Calculations on a pair made of substitutional magnesium on the silicon site and substitutional phosphorus on the carbon site (Mg_{Si}–P_{C}) in 4H-CSi (4H polytype, charge +2, spin 3/2, on the quasi-cubic site of C and the quasi-cubic site of Si, about C3v symmetry, nucleus: Mg with 4 C at 2.09 to 2.36 Å and 1 P at 2.39 Å, part of the defect, 2.09 Å from the atom with the most spin) with HSE06 hybrid DFT yield a ²⁵Mg quadrupolar coupling constant C_Q of 1.48 MHz, an EFG asymmetry parameter η of 0.00, a net spin within the atom's Voronoi cell of 0.151 electrons, a s-orbital spin population in the atom's PAW sphere of 0.007 electrons, a PAW-sphere p spin population of the atom of 0.041 electrons and a d contribution to the site's PAW-sphere spin magnetisation of 0.022 electrons.
With r2SCAN on HSE06 geometries, we obtain for substitutional rhenium on the magnesium site (Re_{Mg}) in MgO (charge +3, spin 1, about D4h symmetry, nucleus: Mg with 6 O at 2.03 to 2.19 Å, 3.06 Å from the atom with the most spin, mean of 8 alike) a ²⁵Mg quadrupolar coupling constant C_Q of -2.93 MHz and a net spin within the atom's Voronoi cell of 0.004 electrons.
Calculations on a pair made of substitutional magnesium on the hafnium site and substitutional tantalum on the hafnium site (Mg_{Hf}–Ta_{Hf}) in monoclinic HfO₂ in #14 (charge -2, spin 1/2, about C1 symmetry, nucleus: Mg with 6 O at 2.04 to 2.26 Å, part of the defect, 3.15 Å from the atom with the most spin) with PBEsol on HSE06 geometries yield a ²⁵Mg quadrupolar coupling constant C_Q of 3.06 MHz and a net spin within the atom's Voronoi cell of 0.001 electrons.
Calculations on a pair made of substitutional magnesium on the silicon site and substitutional phosphorus on the silicon site (Mg_{Si}–P_{Si}) in β-N₄Si₃ in #176 (charge 0, spin 1/2, about C1 symmetry, nucleus: Mg with 4 N at 1.92 to 2.00 Å, part of the defect, 2.0 Å from the atom with the most spin) with HSE06 hybrid DFT (remark: the sign means little, as η is near 1) yield a ²⁵Mg quadrupolar coupling constant C_Q of -7.84 MHz and an EFG asymmetry parameter η of 0.98.
With r2SCAN on HSE06 geometries, we obtain for Mg on Ti's site next to a vacancy of O in tetragonal SrTiO3 in I4/mcm (charge +1, spin 1/2, on the O site with 4 Sr and 2 Ti at a mean 2.49 Å, about C1 symmetry, nucleus: Mg with 5 O at 1.94 to 2.01 Å, part of the defect, 4.21 Å from the atom with the most spin) (remark: this charge is never the stable one; some of the distortion may be the host's own) a ²⁵Mg quadrupolar coupling constant C_Q of 9.47 MHz and a net spin within the atom's Voronoi cell of 0.000 electrons.
With HSE06 hybrid DFT, we obtain for a pair made of a substitutional beryllium atom and a substitutional magnesium atom (Be_{C}–Mg_{C}) in diamond (C) (charge -1, spin 1/2, about Cs symmetry, nucleus: Mg with 1 Be at 1.91 Å and 8 C at 1.94 to 2.57 Å, part of the defect, 2.01 Å from the atom with the most spin) a ²⁵Mg quadrupolar coupling constant C_Q of 17.9 MHz, an EFG asymmetry parameter η of 0.17, a net spin within the atom's Voronoi cell of 0.049 electrons, a s-orbital spin population in the atom's PAW sphere of -0.004 electrons, a PAW-sphere p spin population of the atom of 0.018 electrons and a d contribution to the site's PAW-sphere spin magnetisation of 0.018 electrons.
With r2SCAN on HSE06 geometries, we obtain for Ge on Al's site next to Mg on Al's site in wurtzite AlN in P63mc (charge -1, spin 1/2, about C1 symmetry, nucleus: Mg with 4 N at 2.02 to 2.06 Å, part of the defect, 3.24 Å from the atom with the most spin) (remark: this charge is never the stable one) a ²⁵Mg quadrupolar coupling constant C_Q of 2.87 MHz and a net spin within the atom's Voronoi cell of 0.001 electrons.
Calculations on a pair made of substitutional lithium on the zinc site and substitutional magnesium on the zinc site (Li_{Zn}–Mg_{Zn}) in GaInO₄Zn in #10 (Ga and Zn ordered in rows, charge 0, spin 1/2, about C1 symmetry, nucleus: Mg with 5 O at 1.97 to 2.17 Å, part of the defect, 4.1 Å from the atom with the most spin) with HSE06 hybrid DFT yield a ²⁵Mg quadrupolar coupling constant C_Q of -2.63 MHz, an EFG asymmetry parameter η of 0.45 and a net spin within the atom's Voronoi cell of 0.000 electrons.
With r2SCAN on HSE06 geometries, we obtain for a pair made of substitutional magnesium on the boron site and substitutional oxygen on the nitrogen site (Mg_{B}–O_{N}) in h-BN in #194 (at the measured lattice, charge -1, spin 1/2, about Cs symmetry, nucleus: Mg with 3 N at 1.92 to 2.29 Å and 1 O at 2.01 Å, part of the defect, 2.39 Å from the atom with the most spin) a ²⁵Mg quadrupolar coupling constant C_Q of 15.8 MHz and a net spin within the atom's Voronoi cell of 0.161 electrons.
With r2SCAN on HSE06 geometries, we obtain for a pair made of substitutional fluorine on the oxygen site and substitutional magnesium on the aluminum site (F_{O}–Mg_{Al}) in α-Al₂O₃ (charge -1, spin 1/2, about C1 symmetry, nucleus: Mg with 1 F at 1.94 Å and 5 O at 1.95 to 2.16 Å, part of the defect, 3.49 Å from the atom with the most spin) (remark: this charge is never the stable one) a ²⁵Mg quadrupolar coupling constant C_Q of 7.67 MHz and a net spin within the atom's Voronoi cell of 0.047 electrons.